Calculated properties

Task: estimate the r²SCAN+rVV10 result for Bi2PtK2 [No. 63].
Answer: volume 33 Å³/atom

Q: What does hybrid DFT (HSE06) give for ErKO2 [No. 166]?
A: The formation energy from the elements is -2.9 eV/atom.

Q: What does DFT (PBE) give for AlTa6Ge [No. 5]?
A: The total magnetic moment per atom is 0.0 μB per atom.

Q: What does DFT (r2SCAN) give for TiScSi [No. 129]?
A: The largest atomic magnetic moment is 0.61 μ_B, the μ0M is 0.11 T, the absolute DOS spin polarization at EF is 39 % and the E(lowest non-FM order) − E(FM) is 3 meV per magnetic atom.

Task: estimate the DFT (r2SCAN) result for CaPd2 [P63/mmc].
Answer: volume 19 Å³/atom

Q: What does r²SCAN0 give for Cs2NaAl3F12 [P4332]?
A: The calculated lowest direct bandgap is 10.55 eV, the mass per unit volume is 3.90 g/cm³ and the energy relative to competing phases is 38 meV per atom.

Q: What does r²SCAN+U give for Fe4Sr4O11 [No. 123] (species: O2, start: crystal)?
A: The gravimetric O2 uptake in the first step is 2.1 %.

Q: What does DFT (PBE) give for YAlB2O6 [No. 148]?
A: The calculated bandgap energy is 5.5 eV.

Q: What does hybrid DFT (HSE06) give for PtZrC [No. 216]?
A: The calculated bandgap energy is 0.3 eV.

Q: What does DFT (r2SCAN) give for LiLuS2 [C2]?
A: The total magnetic moment per atom is 0.0 μB per atom.

Q: What does DFT (r2SCAN) give for MgTiH4 [P4/mmm]?
A: The largest atomic magnetic moment is 0.82 μ_B, the μ0M is 0.00 T, the absolute DOS spin polarization at EF is 0.0 % and the E(lowest non-FM order) − E(FM) is -110.8 meV per magnetic atom.

Q: What does optB86b-vdW give for BiYPoSe2 [No. 160]?
A: The formation energy from the elements is -1.1 eV/atom.

Task: estimate the r²SCAN+U result for CrLiO3 [No. 62].
Answer: formation energy from the elements -1.8 eV/atom

Task: estimate the r²SCAN+rVV10 result for CuGeSiO5 [No. 44].
Answer: formation energy from the elements -2.0 eV/atom

Task: estimate the hybrid DFT (HSE06) result for CaHfO3 [Imma].
Answer: calculated lowest direct bandgap 5.66 eV

Task: estimate the DFT (r2SCAN) result for phi-In2Ag.
Answer: formation energy from the elements 0.0 eV/atom